Simulation summary

Zr substituting for Mo next to O substituting for S in free-standing single-layer 2H-MoS2 by HSE06 (remark: such sites, shapes and spins missed their lab check) => Bader charge of the O atom (charge -2) -1.15 e